Simulation summary

r²SCAN+rVV10 gives tetragonal (P42/nmc) HfO2 with W on 12.5% of the cation sites and compensating vacancies on 6.25% of the cation sites (stress-free, one quasi-random Hf26W4O64 cell) (remark: the tetragonal cell is distorted, and is tetragonal only on average) a volume per cation site of 33.09 Å³. CCSD(T)//ωB97X-D3(BJ) gives the Cl-loss channel forming SiO(OH)⁻ in DEA to gaseous SiOCl(OH) (remark: not checked against measurements) a thermochemical threshold energy at 0 K of 1.89 eV. scalar-relativistic MP2 gives an isolated neutral Kr–Hf atom pair (lowest-energy state found, zero impact parameter, as a function of c.m. collision energy) (remark: not checked against measurements) a distance of closest approach (at 300 eV) of 0.924 Å and a distance of closest approach (at 1000 eV) of 0.680 Å. PBEsol on HSE06 geometries predicts that a substitutional S impurity at the O site (S$_{\mathrm{O}}$) in monoclinic indium gallium zinc oxide (InGaZnO$_4$) (space group P2/m) (Ga and Zn ordered in rows, charge +1, spin 1/2, on the O site with 2 Ga and 2 Zn at a mean 2.03 Å, about Cs symmetry, nucleus: O with 1 Zn at 1.95 Å and 3 In at 2.17 to 2.18 Å, 2.94 Å from the atom with the most spin) (remark: this charge is never the stable one) has an isotropic ¹⁷O hyperfine coupling a of -10.8 MHz, an axial ¹⁷O hyperfine coupling b (A∥ = a + 2b) of -12.5 MHz, a quadrupole coupling eQVzz/h of ¹⁷O of -0.91 MHz and a net spin on the atom (in its Voronoi cell) of 0.078 electrons. DFT-LDA gives wurtzite GaN co-doped with Be on 8.33% of cation sites and O on 8.33% of anion sites (fully relaxed Ga$_{44}$Be$_4$N$_{44}$O$_4$ supercell, one special quasi-random structure) (remark: not checked against measurements) an electromechanical coupling kt² of 1.7 %. r2SCAN meta-GGA predicts that an O atom (bonded to 2 In and 2 Ga; 3.21 Å from the defect) at interstitial H (charge +1; as a hydroxyl; nearest metals In at 2.5 Å, Zn at 2.7 Å, In at 2.8 Å, Ga at 2.9 Å and In at 3.1 Å) in amorphous phase of In-Ga-Zn-O with 2:1:2 cation stoichiometry (remark: such values missed their lab check; a learned potential made the glass) has a quadrupole coupling C_Q of ¹⁷O of 4.45 MHz and a field-gradient asymmetry η of 0.27. B2GP-PLYP-D3(BJ)//ωB97X-D3(BJ) gives the gas-phase dissociative ionization e⁻ + CoCl2(NMe3) → CoCl(NMe3) + Cl⁺ + 2 e⁻ (remark: not checked against measurements; spin-contaminated) a thermochemical threshold energy at 0 K of 16.42 eV. CCSD(T)//ωB97X-D3(BJ) gives the gas-phase dissociative electron attachment e⁻ + InH3 → InH2 + H⁻ (remark: not checked against measurements) a thermochemical threshold energy at 0 K of 2.32 eV. LAK ΔSCF on r²SCAN geometries predicts that an In atom (with a share of the trapped electrons; neighbours O at 2.10, 2.12, 2.16 and 2.35 Å; nearest metal Ga at 2.74 Å; 1.77 Å from the defect) at an O vacancy holding one H (charge -1; as H on metal; the missing O was bonded to 1 In and 2 Ga; nearest metals Ga at 1.7 Å, In at 1.8 Å, Ga at 2.3 Å, Ga at 3.2 Å and Ga at 3.3 Å) in amorphous In-Ga-Zn oxide (In:Ga:Zn = 1:4:1) (remark: not checked against measurements; a learned potential made the glass; metals trap two of the electrons, and in HSE06 such forms are almost never as stable as charge +1; without the cell's charged background, about 0.2 eV higher per unit of positive charge) has a core-level In 3d binding-energy shift (relative to its element's mean in the defect-free film) of -0.49 eV. r²SCAN+rVV10//rev-vdW-DF2 predicts that CH$_3$ on Mo(321) (1.11 nm² of surface per periodic cell) has a mean adsorption energy per adsorbate (negative if bound) (0.9 per nm²) of -2.82 eV, a mean adsorption energy per adsorbate (negative if bound) (3.6 per nm²) of -2.73 eV, a mean adsorption energy per adsorbate (negative if bound) (5.4 per nm²) of -2.60 eV, a mean adsorption energy per adsorbate (negative if bound) (7.2 per nm²) of -2.57 eV, a mean adsorption energy per adsorbate (negative if bound) (9.0 per nm²) of -2.39 eV and a mean adsorption energy per adsorbate (negative if bound) (9.9 per nm²) of -2.26 eV. scalar-relativistic r²SCAN predicts that an isolated pair of neutral O and Re atoms (lowest electronic state found, spin-unrestricted) has an expectation value of S² (0.2 Å apart) of 0.76, an expectation value of S² (0.25 Å apart) of 0.76, an expectation value of S² (0.3 Å apart) of 0.77, an expectation value of S² (0.35 Å apart) of 0.77, an expectation value of S² (0.4 Å apart) of 0.76 and an expectation value of S² (0.45 Å apart) of 0.76. HSE06-D3(BJ)//r²SCAN+rVV10 gives the reaction N-H* + HfCl4 → N-HfCl3* + HCl on a-Si$_3$N$_4$ with an areal density of 4.3 per nm² for NH$_2$ and 4.3 per nm² for NH (cell footprint 1.16 nm²) (remark: not checked against measurements; its edge-sharing tetrahedra may be unusually reactive; one patch of a glass that a learned potential made; the slab has a lower form) a reaction energy (from the separated reactants to the adsorbed products) of -1.51 eV, a reaction energy (from the separated reactants to the separated products) of -1.02 eV and a desorption energy of the gaseous product of 0.49 eV. HSE06 hybrid DFT gives the C–C complex (C$_{\mathrm{O}}$–C$_{\mathrm{O}}$) in beta-Ga$_2$O$_3$ (space group C2/m) (charge -1, spin 1/2, on the O site with 3 Ga at a mean 1.87 Å and the O site with 3 Ga at a mean 1.87 Å, about C2h symmetry, nucleus: Ga with 5 O at 1.96 to 2.25 Å and 1 C at 1.99 Å, 1.99 Å from the atom with the most spin, mean of 2 alike) a quadrupole coupling eQVzz/h of ⁶⁹Ga of -49.5 MHz, a field-gradient asymmetry η of 0.43, a net spin on the atom (in its Voronoi cell) of 0.001 electrons, a net s spin on the atom (in its PAW sphere) of -0.005 electrons, a net p spin on the atom (in its PAW sphere) of -0.002 electrons and a net d spin on the atom (in its PAW sphere) of 0.003 electrons. DFT (PBEsol) predicts that the solute In on the (0001) surface of hexagonal Ru (space group P6$_3$/mmc) (B ledge (close-packed, triangular-microfacet riser) in an alternating A/B step train on the (01$\bar{1}$9) vicinal plane, not reconstructed, 10.5 Å mean terrace width, one In for each 8.1 Å of ledge, fcc-hollow indium adatom on the terrace) (remark: not checked against measurements; on a coarse k-mesh) has an energy above its best site as an adatom on the terrace of 0.06 eV. ωB97X-D3(BJ) predicts that gaseous Y(OMe) (name: methoxoyttrium) has a Hirshfeld charge on the Y atom of 0.27 e and a Hirshfeld charge on the methoxo ligand of -0.27 e. r²SCAN+rVV10 predicts that an antiparallel bilayer of HfS2 with its upper layer shifted 1/6 of the cell's long diagonal from AbC CbA stacking (at -2% biaxial strain, sites lettered from the bottom, anions in capitals, AbC AcB is at 1/3) (remark: not checked against measurements) has an energy relative to AbC AcB stacking of 36.15 meV per unit cell, an interlayer spacing between the facing atomic planes of 3.347 Å and an electrostatic potential step (vacuum above minus below) of 11.2 mV. r²SCAN+rVV10 gives TiN(111) with 1 ML NH on the next N sites and adsorbed SiI$_4$ (undissociated, 1.08 molecules/nm²) (remark: an idealized termination) a net Bader charge on the adsorbate of -0.32 e and a work function change on adsorption of 1.55 eV. detailed balance with unit sticking on optB88-vdW//rev-vdW-DF2 gives the SiH$_3$OC(CF$_3$)(CHC(CF$_3$)(O)) surface species on Ir(211) (remark: the same calculation in rev-vdW-DF2 missed its lab check on binding energies; some starts fell apart, so it may be short-lived) a log10 of the desorption rate constant in s⁻¹ (200 °C) of -9.1, a log10 of the desorption rate constant in s⁻¹ (300 °C) of -4.1 and a log10 of the desorption rate constant in s⁻¹ (400 °C) of -0.7. HSE06 on r²SCAN+rVV10 geometries predicts that Pca2₁ Hf$_{0.5}$Zr$_{0.5}$O$_2$ with 6.25% Ga on cation sites, compensated by vacancies on 1.56% of O sites ((001) film, 0% biaxial strain, Hf$_{15}$Zr$_{15}$Ga$_2$O$_{63}$ SQS cell, homogeneous polarization switching via Pbcm with O crossing the cation planes) has a theoretical band gap (at the transition state) of 4.87 eV. r2SCAN meta-GGA predicts that N at an interstitial site (N$_{\mathrm{i}}$) in α-quartz SiO$_2$ (charge -1, C1 symmetry, local vibrational mode: the only one, mainly a stretch of O-N, in a phonon gap) has a share of the mode's kinetic energy (on the defect's N) of 0.52, a share of the mode's kinetic energy (on an O 1.46 Å from the defect's N) of 0.38, a share of the mode's kinetic energy (on a Si 1.70 Å from the defect's N) of 0.03 and an angle of the motion from the c axis (for the defect's N) of 62 degrees. PBE0-D3(BJ)//ωB97X-D3(BJ) gives gaseous SeH(NCO) (name: hydrido(isocyanato)selenium) (remark: not checked against measurements) a vertical ionization energy of 9.20 eV, an adiabatic ionization energy of 9.04 eV, an adiabatic electron affinity of 1.54 eV and an anion vertical detachment energy of 3.31 eV. LDA on r²SCAN+rVV10 geometries gives a vacuum-separated Hf$_{0.5}$Zr$_{0.5}$O$_2$ (100) slab containing 6 cation layers and constructed from the monoclinic structure (space group P21/c) (Hf/Zr alternating plane by plane, after adsorption of 2 H$_2$O per side per 27 Å² cell) (remark: the same calculation in r2SCAN+rVV10 missed its lab check) a surface energy (mean of both faces, relative to the crystal and free H2O at 0 K) of -0.56 J/m2 and an energy change from the bare film (per H2O taken up, negative if favorable) of -2.118 eV. transition-state theory on HSE06-D3(BJ)//r²SCAN+rVV10 gives the reaction O-H* + Mo(NMe2)4 → O-Mo(NMe2)3* + HNMe2 (with further changes of bonds; Mo(NMe2)4 = tetrakis(dimethylamido)molybdenum) on amorphous Ta2O5 with 4.7 OH per nm² (1.27 nm² cell, gas at 10 Pa) (remark: r2SCAN+rVV10 missed its lab check on sticking probabilities; a spin crossing wasn't calculated; its electronic state is in doubt; one patch of a glass that a learned potential made; other bonds change too; the path was followed in a higher electronic state; the slab has a lower form; with estimated vibrations) a log10 of the net rate per site in s⁻¹, ignoring competing reactions (150 °C) of 1.7, a log10 of the net rate per site in s⁻¹, ignoring competing reactions (250 °C) of 1.1, a log10 of the net rate per site in s⁻¹, ignoring competing reactions (350 °C) of 0.7 and a log10 of the net rate per site in s⁻¹, ignoring competing reactions (450 °C) of 0.4. HSE06 hybrid DFT predicts that an O atom (bonded to 2 Si at 1.62 to 1.63 Å with an angle of 127°; 6.1 Å into the amorphous SiO2 from the interface at the N face (000-1) of Al0.25Ga0.75N) in a stack of slab of Al$_{0.25}$Ga$_{0.75}$N with SiO$_2$-covered polar faces (remark: one small model of the interface) has an intrinsic-atomic-orbital (IAO) charge of O (ground state) of -0.94 e. r²SCAN-D4/SMD//B3LYP-D4 gives the aqueous cleavage of the Si-O bond of SiF2-O in the ring SiF2O(SiH2O)3 (a cluster model of SiO2) by acid hydrolysis with H3O⁺ (3 extra explicit H2O, [etchant] = 1 M, associative pathway) (remark: this method missed its lab check; probably too high, as the hydronium must stay beside the bond) a Gibbs energy of the reactant complex relative to the separated reactants (25 °C) of 37.7 kJ/mol, a Gibbs energy of the first transition state relative to the separated reactants (Si-O forms, 25 °C) of 76.1 kJ/mol, a Gibbs energy of the first intermediate relative to the separated reactants (adduct, 25 °C) of 65.8 kJ/mol, a Gibbs energy of the second transition state relative to the separated reactants (H transfer, 25 °C) of 71.4 kJ/mol, a Gibbs energy of the second intermediate relative to the separated reactants (adduct, 25 °C) of 63.4 kJ/mol and a Gibbs energy of the third transition state relative to the separated reactants (H transfer, 25 °C) of 71.6 kJ/mol. PBEsol on r²SCAN+rVV10 geometries predicts that a freestanding (110)-oriented ZrO$_2$ thin film 8 cation layers thick, cut from the ferroelectric orthorhombic Pca2_1 phase (polar axis along c, 1 HF adsorbed on each surface per 37 Å² cell) (remark: not checked against measurements) has a surface energy (mean of both faces, relative to the crystal and free HF at 0 K) of 0.44 J/m2, an energy relative to the bulk monoclinic (P21/c) phase and free HF at 0 K of 179.6 meV per cation, an energy of the crystal that it was cut from relative to the bulk monoclinic (P21/c) phase of 52.3 meV per cation and an energy change from the bare film (per HF taken up, negative if favorable) of -2.523 eV. PBEsol on rescaled r²SCAN geometries gives H trapped at a vacancy of V in hexagonal vanadium aluminum carbide (V$_2$AlC) (space group P6$_3$/mmc) (H coordinated by 3 V, one Al displaced from its lattice site onto the V sublattice, vacancy formation energy included, referenced to H$_2$ gas and elemental V) (remark: not checked against measurements) a solution energy (without zero-point energy) of 3.30 eV and a solution energy (with zero-point energy from r2SCAN) of 3.37 eV. LAK on r²SCAN geometries gives an In atom (bonded to 6 O at 2.04 to 2.33 Å) in amorphous In-Ga-Zn oxide (In:Ga:Zn = 2:3:1) (defect-free, quenched sample 1) (remark: such values missed their lab check, which had only other elements; a learned potential made the glass; the sign means little, as η is near 1) a quadrupole coupling C_Q of ¹¹⁵In of -162 MHz. r²SCAN + Boltzmann transport with a constant mean free path predicts that orthorhombic Zr-Bi compound ZrBi (space group Cmcm) (r2SCAN-relaxed structure, a < b < c) (remark: not checked against measurements) has a transverse orbital magnetoresistance Δρ/ρ (averaged over three axes, with field times mean free path at 100 T nm) of 1.2 %, a transverse orbital magnetoresistance Δρ/ρ (averaged over three axes, with field times mean free path at 1000 T nm) of 33 %, a longitudinal orbital magnetoresistance Δρ/ρ (averaged over three axes, with field times mean free path at 100 T nm) of 0.40 % and a longitudinal orbital magnetoresistance Δρ/ρ (averaged over three axes, with field times mean free path at 1000 T nm) of 8.2 %. transition-state theory with Eckart tunneling on r²SCAN-D4//ωB97X-D3(BJ) gives the gas-phase reaction Hf(CH3O)(MeCp)2(CH3) + SiH3OH → Hf(OSiH3)(CH3O)(MeCp)2 + CH4 (second reactant: a molecular model of a lone silanol, in its smallest model; surface modeled: silica) (remark: not checked against measurements) a log10 of the rate constant in cm³ molecule⁻¹ s⁻¹ (100 °C, high-pressure limit) of -19.6, a log10 of the rate constant in cm³ molecule⁻¹ s⁻¹ (200 °C, high-pressure limit) of -19.0, a log10 of the rate constant in cm³ molecule⁻¹ s⁻¹ (300 °C, high-pressure limit) of -18.6 and a log10 of the rate constant in cm³ molecule⁻¹ s⁻¹ (400 °C, high-pressure limit) of -18.3. PBEsol + dilute-defect thermodynamics predicts that Si on Co's site paired with interstitial Co in CoSi2 (space group Fm-3m) (lowest such form found) (remark: not checked against measurements) has an effective (Arrhenius) formation energy at 300 °C (stoichiometric crystal) of 1.28 eV, an effective (Arrhenius) formation energy at 300 °C (0.2 at.% excess Co) of 1.57 eV and an effective (Arrhenius) formation energy at 300 °C (0.2 at.% excess Si) of 1.10 eV. optB88-vdW//rev-vdW-DF2 predicts that the surface reaction CHC(O)O_ads → CO$_2$_ads + CH_ads over Cu(111) (remark: the same calculation in rev-vdW-DF2 missed its lab check) has an activation barrier from the adsorbed reactant of 0.73 eV.